Compound & Symmetry & Case & Theory & Remark & Result \\
\hline
0.25 ML O(fcc)/Ir(111)-(2×2) & - & C atom (bonded to H, 2 C and Ir; C-C 1.45 to 1.53 Å, C-Ir 2.17 Å) of intact adsorbed (1,3-cyclohexadiene)(methylcyclopentadienyl)iridium, at a coverage of 0.98/nm² & r2SCAN ΔSCF on r2SCAN+rVV10 geometries & its lab check passed, but had no case like this; partly dissociated, with a bond stretched by over 18%; a bond of the surface opens & E$_{B}$(C 1s) (E$_{F}$ = 0, calibrated to one experimental line) 283.40 eV \\
amorphous indium gallium zinc oxide with an atomic ratio of In:Ga:Zn = 1:1:4 & - & Zn atom (bonded to 4 O at 1.92 to 2.14 Å), defect-free quenched configuration #6 & r2SCAN meta-GGA & such values missed their lab check; a learned potential made the glass & QCC C_Q for Zn-67 21.6 MHz; electric-field-gradient (EFG) asymmetry η 0.50 \\
BCl3 adsorbed on Co(0001), with a full layer of H in fcc hollows & - & coverage 1.19 per nm², intact & vdW-DF2 & not checked against measurements & adsorption energy (negative if bound) -0.35 eV \\
cubic aluminum antimonide & - & $\mathrm{Hf_{Al}}$, +1 charge state, excluding phonon scattering by free carriers & PBEsol (partly with r2SCAN force constants) + T-matrix and Boltzmann transport & the same calculation in r2SCAN missed its lab check on dopants that give free carriers; the defect's scattering is probably a little low & number density of defects degrading the 300 K lattice thermal conductivity by 10% 1.8e+18 cm^-3; number density of defects degrading the 300 K lattice thermal conductivity by 50% 4.3e+19 cm^-3 \\
IGZO & P2/m & ($\mathrm{Li_{Zn}}$–$\mathrm{N_{O}}$) defect complex, ordered-cation cell, O site, neighbours 2 Ga + 2 Zn, d$_{avg}$ = 2.03 Å, M = 2 μB (q = +2), M = 1 μB (q = +1), metastable at q = +1 & HSE06 + one-dimensional multiphonon theory & one charge is never the lowest (negative U); from an extrapolated curve; near or past the s-wave limit, so it only shows fast capture; depends on where the coupling is taken; such values missed their lab check badly, and real capture can be far faster & electron capture cross section by direct multiphonon emission at 300 K for the defect in charge state +2 8.3e-13 cm²; electron capture cross section by direct multiphonon emission at 150 K for the defect in charge state +2 1.3e-12 cm²; electron capture cross section by direct multiphonon emission at 450 K for the defect in charge state +2 6.1e-13 cm²; direct multiphonon electron capture coefficient at 300 K for the defect in charge state +2 1.9e-05 cm³/s; local Arrhenius activation energy of the electron-capture cross-section σ$_{n}$ at about 300 K, trap charge +2 before capture -0.02 eV \\
C & Fd-3m & O on C's site next to a vacancy of C, net spin 1 μB at charge +1 and 2 μB at charge 0 & HSE06 hybrid DFT & may be a broken-symmetry spin state; such energies were too low in their lab check & E$_{em}$ for electron capture at q = +1 (vertical, if radiative) 3.45 eV; vertical photoionization energy for electron emission from charge state 0 3.66 eV; vertical optical emission energy, defect to valence band, charge 0 before capture 1.63 eV; vertical hole photoionization energy of the defect in charge state +1 1.85 eV \\
β-Ga2O3 & C2/m & Ca on Ga's site next to Ti on Ga's site, charge +1, spin 1/2, on the Ga site with 6 O at a mean 2.00 Å and the Ga site with 6 O at a mean 2.00 Å, about C1 symmetry, nucleus: Ca with 6 O at 2.14 to 2.30 Å, part of the defect, 2.3 Å from the atom with the most spin & r2SCAN on HSE06 geometries & - & integrated spin magnetization in the atom's Voronoi volume -0.003 electrons \\
amorphous In-Ga oxide (In:Ga = 2:1) & - & In atom (bonded to 5 O and 2 H; to 6 O without the defect; 2.04 Å from the defect) at an O vacancy holding two H (charge 0; as two H on metals; the missing O was bonded to 2 In and 2 Ga; nearest metals In at 1.9 Å, Ga at 2.1 Å, In at 2.1 Å, Ga at 2.9 Å and Ga at 3.4 Å) & HSE06 on r2SCAN geometries & such values missed their lab check, which had only other elements; a learned potential made the glass; includes a lasting rearrangement of the glass & quadrupole coupling constant C_Q of ¹¹⁵In 204 MHz \\
ZB indium phosphide & - & ($\mathrm{S_{P}}$–$\mathrm{V_{In}}$) defect complex, charge 0, spin 1, about Cs symmetry, nucleus: In with 4 P at 2.54 to 2.57 Å, 2.56 Å from the atom with the most spin, mean of 2 alike & DD-PBE0 on HSE06 geometries & the ground state is unsure; the isotropic part lacks core polarization & A$_{iso}$(¹¹⁵In) -48.2 MHz; b(¹¹⁵In) (A∥ = a + 2b) -1.04 MHz \\
bare monoclinic ZrO2(-111) & - & reaction Zr(OCH3)3* + CH3OH(g) → Zr(OCH3)4* + H* (on O) at a top Zr atom (originally bonded to 6 O), 1.33 nm² cell & r2SCAN+rVV10 & not checked against measurements; a state may be metastable & ligand uptake energy (negative = exothermic) -0.88 eV \\
divanadium nitride & P$\bar{3}$1m & vacancy-assisted Hf migration, occupying the V lattice site, associated with a missing V atom & optB86b-vdW on r2SCAN geometries & not checked against measurements & solute–vacancy binding enthalpy at 0 K (positive when the pair is bound) 0.24 eV \\
amorphous indium gallium oxide with an atomic In:Ga ratio of 3:1 & - & H atom (of a hydroxyl; nearest O at 1.027 and 1.47 Å; its O has In at 2.23 Å (which has 6 O), In at 2.24 Å (5 O), In at 2.35 Å (6 O)) at interstitial H (charge -1; as a hydroxyl; nearest metals In at 2.3 Å, In at 2.4 Å, In at 2.7 Å, In at 2.9 Å and In at 2.9 Å) & HSE06 on r2SCAN geometries & such values missed their lab check, which had only other elements; a learned potential made the glass; metals trap two of the electrons, and in HSE06 such forms are almost never as stable as charge +1 & nuclear quadrupole coupling constant C_Q of ²H 0.134 MHz; electric-field-gradient (EFG) asymmetry η 0.15 \\
amorphous indium gallium zinc oxide with an atomic ratio of In:Ga:Zn = 2:3:1 & - & Zn atom (neighbours O at 1.88, 1.97, 2.05, 2.08 and 2.50 Å; nearest metal In at 2.91 Å), defect-free quenched configuration #4 & HSE06 ΔSCF on r2SCAN geometries & not checked against measurements; a learned potential made the glass & Zn 2p XPS binding energy shift vs. the mean over Zn atoms in the defect-free film 0.20 eV \\
amorphous indium gallium zinc oxide with an atomic ratio of In:Ga:Zn = 3:1:1 & - & O atom (neighbours In at 2.00 Å (which has 5 O), In at 2.02 Å (5 O), In at 2.07 Å (6 O)), pristine, quenched model 7, 1 eV broadening, energies calibrated against the measured ZnO peak & LAK with a full core hole on r2SCAN geometries & such values missed their lab check; a learned potential made the glass & O K-edge onset energy (σ = 0.25 Mb) 531.26 eV; O K-edge XAS centroid (528–548 eV) 538.68 eV; oxygen K-edge absorption peak energy (1st of 3 peaks) 533.1 eV; hν at the 2nd of 3 O K-edge absorption maxima 539.7 eV; E$_{peak}$ (O K-edge absorption, peak 3 of 3) 542.7 eV \\
amorphous gallium zinc oxide with an atomic Ga:Zn ratio of 1:2 & - & Ga atom (bonded to 4 O; 3.14 Å from the defect) at an O vacancy (charge +2; the missing O was bonded to 4 Zn; nearest metals Zn at 2.2 Å, Zn at 2.6 Å, Zn at 2.8 Å, Ga at 3.1 Å and Zn at 3.3 Å) & HSE06 on r2SCAN geometries & such values missed their lab check; a learned potential made the glass; includes a lasting rearrangement of the glass & ⁷¹Ga quadrupole coupling constant (C_Q) 18.7 MHz \\
regular Hf-O bond near the interface of amorphous HfO$_{2}$ on monolayer MoS$_{2}$ & - & 2.1 Å into the amorphous HfO2 from interface 1, total charge 0, reaction: Hf-O + HF → Hf-F + H-O & HISS & one path at one site in one model; the start was held apart, and is no minimum; not checked against measurements & initial-state energy relative to the isolated neutral site and gas-phase HF 0.49 eV \\
bixbyite indium oxide & Ia$\bar{3}$ & ($\mathrm{Mg_{In}}$–$\mathrm{Sn_{In}}$) defect complex, charge 0, on the In site with 6 O at 2.13 to 2.23 Å and the In site with 6 O at 2.18 Å, atom: Mg with 6 O at 2.07 to 2.30 Å, part of the defect & r2SCAN meta-GGA & - & ground-state partial charge on magnesium from Bader analysis 1.70 e \\
amorphous indium gallium zinc oxide with an atomic ratio of In:Ga:Zn = 5:1:3 & - & H atom (of a hydroxyl; nearest O at 1.002 and 1.67 Å; its O has Zn at 2.09 Å (which has 5 O), In at 2.13 Å (5 O), In at 2.49 Å (5 O)) at interstitial H (charge -1; as a hydroxyl; nearest metals Zn at 2.3 Å, Zn at 2.4 Å, In at 2.5 Å, Zn at 2.7 Å and Ga at 2.8 Å) & HSE06 on r2SCAN geometries & such values missed their lab check, which had only other elements; a learned potential made the glass; the structure isn't a minimum in HSE06; it may ionize in a larger cell; metals trap two of the electrons, and in HSE06 such forms are almost never as stable as charge +1; includes a lasting rearrangement of the glass & nuclear quadrupole coupling constant C_Q of ²H 0.187 MHz; electric-field-gradient (EFG) asymmetry η 0.10 \\
baddeleyite-type hafnium oxide & - & ($\mathrm{Al_{Hf}}$–$\mathrm{Zr_{Hf}}$) defect complex, charge 0, spin 1/2, about C1 symmetry, nucleus: O with 1 Al at 2.12 Å and 2 Hf at 2.29 Å, with the most spin & DD-PBE0 on HSE06 geometries & a lower, rearranged state exists & ¹⁷O hyperfine coupling (A$_{xx}$ + A$_{yy}$ + A$_{zz}$)/3 -47.3 MHz; A$_{dip}$(¹⁷O) (A∥ = A$_{iso}$ + 2A_dip) -127 MHz; electric quadrupole interaction constant eQV_zz/h of O-17 -14.2 MHz; integrated spin magnetization in the atom's Voronoi volume 0.863 electrons \\
zinc-blende ZnTe & - & $\mathrm{Cr_{i}}$ & r2SCAN+rVV10 with HSE06 band edges & a lower state may be missing; the guest may have taken a host atom's site; spin-orbit coupling matters here, and is left out; less sure for a partly filled d or f shell & acceptor ionization energy (0/1-) 2.18 eV; trap depth E$_{c}$ − E$_{t}$ (0/1-) 0.15 eV \\
zinc-blende SiGe & - & $\mathrm{Mn_{i}}$, an ordered alloy, charge 0, spin 3/2, about C3v symmetry, nucleus: Si with 4 Ge at 2.39 to 2.48 Å and 1 Mn at 2.45 Å, 2.45 Å from the atom with the most spin, mean of 3 alike & PBEsol on HSE06 geometries & the ground state is unsure; the isotropic part lacks core polarization & A$_{iso}$(²⁹Si) 17.1 MHz; b(²⁹Si) (A∥ = a + 2b) 1.44 MHz \\
wurtzite gallium nitride & - & $\mathrm{Au_{Ga}}$, charge -1, spin 1/2, about C3v symmetry, nucleus: Ga with 4 N at 1.95 to 1.96 Å, 5.19 Å from the atom with the most spin & HSE06 hybrid DFT & the isotropic part lacks core polarization & A$_{iso}$(⁶⁹Ga) -5.42 MHz; ⁶⁹Ga anisotropic hyperfine parameter b (A∥ = a + 2b) 0.27 MHz \\
SiH$_{3}$ adsorbed on the Mo(321) surface precovered with 3.0 × 10^14 (CH$_{3}$)$_{3}$CN/cm² & - & cell cross-section 1.67 nm^2 & rev-vdW-DF2 & this method missed its lab check on clean surfaces; the layer has a lower arrangement that the search missed; the search may have missed a lower arrangement of the layer & formation energy relative to SiH$_{4}$(g) and H$_{2}$(g) -2.59 eV \\
α-quartz SiO$_{2}$(0001) with 9.7 geminal OH groups per nm² & - & etch step (*O)2SiF2 + HF(g) + H2O(g) → (*O)SiF3 + *OH + H2O(g) (HF breaking the Si-O back bond, with H2O as the proton's relay), 1.44 nm^2 surface supercell & ωB97M-V//r2SCAN+rVV10 & r2SCAN+rVV10 missed its lab check on barriers; a higher saddle may lie on the way; a lower path may exist; the saddle covers only a later part of the step & energy of the TS referenced to the separated reactants 0.01 eV \\